First-principles data

Q: What does MS1 give for LaAuOSe (P4/nmm)?
A: The hole effective mass (harmonic mean over directions) is 0.445 m_0.

Task: estimate the r2SCAN meta-GGA result for Al2SiTe (I-42d).
Answer: hole effective mass (harmonic mean over directions) 0.271 m_0, polycrystalline shear modulus in the Voigt-Reuss-Hill approximation 33.27 GPa, E_VRH 83.94 GPa, elastic modulus C11 88.73 GPa and elastic modulus C12 43.17 GPa

Q: What does LDA (VWN) give for ZrRhBi (F-43m)?
A: The hole effective mass (harmonic mean over directions) is 0.349 m_0.

Task: estimate the HLE17 result for ZnAt2 (P42/nmc) (remark: doubtful).
Answer: hole effective mass (harmonic mean over directions) 1.383 m_0

Task: estimate the rVV10 result for HfZr2S4Se2 (Cm).
Answer: hole effective mass (harmonic mean over directions) 0.624 m_0, polycrystalline shear modulus in the Voigt-Reuss-Hill approximation 23.53 GPa, E_VRH 58.34 GPa, maximum zone-centre vibrational frequency of the computational cell 298.7 cm⁻¹, formation energy referenced to the P31m phases of Hf3S4Se2 and Zr3S4Se2 0.301 meV/atom and Poisson's ratio (Hill) 0.239

Q: What does HISS+SOC give for Sr4SeTeS2 (Cmmm)?
A: The hole effective mass (harmonic mean over directions) is 0.438 m_0, the polycrystalline shear modulus in the Voigt-Reuss-Hill approximation is 29.95 GPa, the E_VRH is 73.70 GPa, the maximum zone-centre vibrational frequency of the computational cell is 203.5 cm⁻¹, the formation energy referenced to the Cmmm phases of Sr4SeTe3 and Sr4SeS3 is 51.90 meV/atom and the Poisson's ratio (Hill) is 0.230.

Task: estimate the DFT-LDA result for GaAlS2Se (Cm).
Answer: hole effective mass (harmonic mean over directions) 0.921 m_0, polycrystalline shear modulus in the Voigt-Reuss-Hill approximation 24.68 GPa, E_VRH 61.22 GPa, Poisson's ratio (Hill) 0.240 and polycrystalline longitudinal elastic wave velocity v_l 4.426 km s⁻¹

Q: What does WC give for ScGeIO6 (P312) (remark: doubtful: it relaxed to a cell whose proportions differ from the given one's by over 8%)?
A: The hole effective mass (harmonic mean over directions) is 1.067 m_0.

Q: What does r²SCAN+rVV10+SOC give for Rb2AgTlI4 (P2/m)?
A: The hole effective mass (harmonic mean over directions) is 1.185 m_0.

Task: estimate the HSE06+D3(BJ) result for Al2Sn2Si2O11 (P-1).
Answer: hole effective mass (harmonic mean over directions) 3.158 m_0 and maximum zone-centre vibrational frequency of the computational cell 1020 cm⁻¹

Task: estimate the AK13 result for CuBS2 (P21).
Answer: hole effective mass (harmonic mean over directions) 1.682 m_0

Task: estimate the DFT-LDA result for Cu2CdSiSe2Te2 (C2).
Answer: hole effective mass (harmonic mean over directions) 0.136 m_0 and maximum zone-centre vibrational frequency of the computational cell 384.9 cm⁻¹